Calculated properties

r²SCAN+SOC gives As substituting for Bi in Ti4C3Bi in P63/mmc (25% As) a density of states within about 0.4 eV of the Fermi level of 0.429 states/eV per atom.
DFT (r2SCAN) gives a neutral In vacancy defect (site 4 of 6) in indium gallium aluminum nitride In6GaAlN8 in Cm (32 atoms per supercell, pure elements as reference) a formation energy of 6.2 eV.
DFT (r2SCAN) gives a Pb substitutional on Al in Zn2AlNO2 in Cmc2_1 (1/6 substitution) a calculated widest gap near the Fermi level of 0.844 eV and a calculated gap between filled and empty levels of 0.000 eV.
TM predicts that the (110) face of CoFe intermetallic in Pm-3m (thickness t = 4.0 Å) has a work function of 4.9 eV.
DFT (r2SCAN) gives neutral antisite Ir on the Rh sublattice in lanthanum iridium rhodium silicide La2Ir3RhSi4 in P-4m2 (supercell size: 40 atoms) a density of states within about 0.4 eV of the Fermi level of 0.376 states/eV per atom.
DFT (r2SCAN) predicts that Si substituting for Sn (site 1 of 2) in SnGe in P-4m2 (1 in 16) has a lattice constant a of 4.305 Å, a lattice constant c of 12.23 Å, a mean distance from the doped site to its 4 nearest neighbours of 2.539 Å and a change in volume per atom of -1.829 %.
PET-MAD-S 1.6 (machine-learned potential) predicts that TiNb3Mo5 intermetallic in Imm2 has a transverse speed of sound in a polycrystal of 2.549 km/s and an elastic Debye temperature of 333.8 K.
OFR2 predicts that the (001) face of hafnium nickel telluride HfNi2Te3 in C2/m (thickness t = 21.3 Å) has a work function of 4.6 eV.
hybrid DFT (HSE06) gives a free-standing 2D crystal of calcium thallium bromide CaTlBr3 in P2_1/m (1-layer) a calculated smallest direct gap of 4.797 eV and a hole mass (harmonic mean over directions) of 6.197 m_e.
DFT (r2SCAN) predicts that the (10-10) surface of PdNiSn in P-62m (18.4 Å film) has a work function of 4.7 eV.
DFT (r2SCAN) predicts that a N substitutional on O (next to 2 Ir) in barium calcium iridium oxide Ba3CaIr2O9 in P-3m1 (x_N = 3.7%) has a lattice constant a of 5.832 Å, a lattice constant c of 7.158 Å, a mean distance from the doped site to its 2 nearest neighbours of 1.840 Å and a change in volume per atom of -0.203 %.
MS1 predicts that Sb substituting for Au in Hf2AuN in P63/mmc (1 in 8) (remark: doubtful: it includes the strain energy of another functional's geometry) has a substitution energy of 0.1 eV.
hybrid DFT (HSE06) predicts that MoPd5 intermetallic in Cmmm has a density of states within about 0.4 eV of the Fermi level of 0.610 states/eV per atom.
DFT (LDA) predicts that a Li substitutional on Cu in Ag5Cu intermetallic in Amm2 (1/6 substitution) (remark: doubtful: it includes the strain energy of another functional's geometry) has a substitution energy of -1.0 eV.
DFT (r2SCAN) gives a substitutional Ta atom in hexagonal close-packed ruthenium metal (1/36 substitution) a density of states within about 0.4 eV of the Fermi level of 0.791 states/eV per atom.
SOGGA predicts that Pt2CuAl intermetallic in I4/mmm has a density of states within about 0.2 eV of the Fermi level of 0.247 states/eV per atom and a mean Fermi velocity of 9.442 10⁵ m/s.
DFT (r2SCAN) gives the (001) face of MnIr4 intermetallic in I4/m (thickness t = 7.6 Å) (remark: not the ground state) a surface energy of 2.9 J/m².
r²SCAN+rVV10 gives a (100)-oriented Mg2Sn2GeO8 surface in C2/m (thickness t = 15.0 Å) an electron affinity of 3.3 eV.
r²SCAN+D3(BJ)+SOC gives the titanium ruthenium silicide TiRuSi in Pnma a calculated band gap of 0.0 eV.
HISS gives CsRb2YI6 in R3 a calculated widest gap near the Fermi level of 5.160 eV and a calculated gap between filled and empty levels of 5.160 eV.
SG4 gives SrZn2AlSi in I4mm a density of states within about 0.2 eV of the Fermi level of 0.232 states/eV per atom.
r²SCAN+SOC gives CoNiInSb in P21 a density of states within about 0.2 eV of the Fermi level of 0.557 states/eV per atom.
MS-PBEl gives Ni substituting for Cu in CoCuSn4 in P4/mmm (1 in 4) a density of states within about 0.4 eV of the Fermi level of 0.426 states/eV per atom.
hybrid DFT (HSE06) predicts that the (11-20) face of scandium silver telluride ScAgTe2 in R3m (thickness t = 6.3 Å) has an electron affinity of 4.0 eV.
DFT (r2SCAN) predicts that Sc4Pd4SnPb intermetallic in P4/m has a density of 8.017 g/cm³, a mean distance to the nearest neighbour of 2.804 Å, a lattice constant a of 7.620 Å, a lattice constant c of 3.322 Å, a mean distance from Sn to its 14 nearest neighbours of 3.185 Å and a mean distance from Pb to its 14 nearest neighbours of 3.233 Å.
DFT (r2SCAN) predicts that a Pb substitutional on In (site 3 of 3) in NiIn6 intermetallic in P4/mmm (1/24 substitution) (remark: doubtful: the cells may differ in a second way, such as a distortion that only some of them made, so their differences needn't come from the stated change) has a lattice constant a of 4.441 Å, a lattice constant c of 8.404 Å and a change in volume per atom of 1.440 %.
DFT (r2SCAN) gives a P substitutional on S (next to 3 La and 3 Y) in lanthanum yttrium sulfide La5Y3S8 in R-3m (x_P = 12.5%) a lattice constant a of 8.146 Å, a lattice constant c of 20.14 Å, a mean distance from the doped site to its 6 nearest neighbours of 2.842 Å and a change in volume per atom of 1.214 %.
PET-OMAD-S+D3(BJ) (machine-learned potential) predicts that the tungsten molybdenum sulfide W3Mo2S10 in Cm has a bulk modulus of 83 GPa.
sX-LDA predicts that a (11-20)-oriented CsAcSSe surface in R3m (thickness t = 8.9 Å) (remark: doubtful: it includes the strain energy of another functional's geometry) has a surface energy of 0.6 J/m².
optB88-vdW gives neutral antisite Sr on the Ba sublattice in BaSr2Mg intermetallic in C2/m (supercell size: 32 atoms) a density of states within about 0.4 eV of the Fermi level of 1.050 states/eV per atom.
DFT (r2SCAN) predicts that the (10-10) surface of Hf2Co3Al in P63/mmc (8.7 Å film) (remark: doubtful: the cells may be in different spin or electronic states, so their differences needn't come from the stated change) has a work function of 3.9 eV.
DFT (PBEsol) predicts that Ti5B2Se in I4/mcm has a density of states within about 0.4 eV of the Fermi level of 1.028 states/eV per atom.